Simulation summary

LiSc$_2$NbN$_4$ [Fmm2], Bi dopant on a Sc site, 1/8 substitution
functional: HSE06
calculated widest band gap in the vicinity of the Fermi level: 1.801 eV
calculated energy of the lowest unoccupied state relative to the highest occupied state: 1.801 eV